First-principles data

Sn-site Sb (next to 1 Ge and 3 Sn) in Sn₃Ge₇Si₂ (P3m1) (1 in 9) was studied in DFT-HSE06, where its average DOS within approximately ±0.4 eV of the Fermi level equals 0.182 states/eV per atom.
TaRh4 (I4/mmm) was studied in DFT-r2SCAN, where its average DOS within approximately ±0.4 eV of the Fermi level equals 1.051 states/eV per atom, its VRH shear modulus G equals 124.2 GPa, its E_Hill equals 321.7 GPa, its elastic stiffness c11 equals 456.0 GPa, its elastic stiffness c12 equals 130.4 GPa and its elastic stiffness c13 equals 191.4 GPa.
Pb substituting for Pd in FePtPdCu (I-4m2) (1 in 8) was studied in r2SCAN+rVV10, where its average DOS within approximately ±0.4 eV of the Fermi level equals 0.435 states/eV per atom, its spin polarization near EF equals -45.13 % and its largest on-site spin moment equals 3.472 Bohr magnetons.
La-site Sc in La₂RhPt₃Si₄ (C222) (1 in 6) was studied in DFT-PBEsol, where its average DOS within approximately ±0.4 eV of the Fermi level equals 0.509 states/eV per atom.
Within r2SCAN+D3(BJ), a neutral Ag self-interstitial in SrAg₄Ge₂ (P2/m) (28-atom cell) is found to have an average DOS within approximately ±0.4 eV of the Fermi level of 0.302 states/eV per atom.
Within DFT-PBEsol, Pd-site Ni (site 2 of 3) in Zr₃Pd₄ (R-3) (1 in 16) is found to have an average DOS within approximately ±0.4 eV of the Fermi level of 0.805 states/eV per atom.
TaZn₇ (Fm-3m) was studied in DFT-r2SCAN, where its average DOS within approximately ±0.4 eV of the Fermi level equals 0.295 states/eV per atom.
Within DFT-r2SCAN, Al-site Ga in ScAgZnAl (F-43m) (1 in 8) is found to have an average DOS within approximately ±0.4 eV of the Fermi level of 0.301 states/eV per atom.
Zr₂NbMoS₈ (Imm2) was studied in rVV10, where its average DOS within approximately ±0.4 eV of the Fermi level equals 0.353 states/eV per atom.
Within DFT-HSE06, Ge3SiC (C2/m) is found to have an average DOS within approximately ±0.4 eV of the Fermi level of 0.035 states/eV per atom.
La5Sn3Cl (P63/mcm) was studied in DFT-r2SCAN, where its average DOS within approximately ±0.4 eV of the Fermi level equals 0.745 states/eV per atom.
Sb-site In in ScHfSb (P4/nmm) (1 in 8) was studied in optB88-vdW, where its average DOS within approximately ±0.4 eV of the Fermi level equals 0.811 states/eV per atom.